DFT results

[PBEsol] ruthenium aluminide (RuAl) (space group Pm-3m), disorder due to antisite defects, long-range order parameter 0.91, where 1 is ordered and 0 random, begun with parallel moments: r.m.s. atomic displacement √⟨u²⟩ relative to the lattice sites = 0.08 Å, ε_max, largest principal strain against the volume-matched perfect crystal, in any cell, ±2 pp = 0.3 %
[LAK on r²SCAN geometries] non-crystalline In–Ga–Zn oxide with [In]:[Ga]:[Zn] = 4:2:3, O atom (of a hydroxyl; neighbours Zn at 1.99 Å (which has 4 O), In at 2.24 Å (4 O), In at 2.44 Å (6 O); H at 0.973 Å; 0.97 Å from the defect) at interstitial H (charge -1; as a hydroxyl; nearest metals Zn at 2.4 Å, In at 2.7 Å, In at 2.8 Å, In at 2.8 Å and Ga at 3.4 Å) (remark: such values missed their lab check; a learned potential made the glass; it may ionize in a larger cell; metals trap two of the electrons, and in HSE06 such forms are almost never as stable as charge +1; includes a lasting rearrangement of the glass): electric quadrupole coupling constant C_Q of the O-17 nucleus = -6.56 MHz, quadrupole asymmetry parameter η = 0.37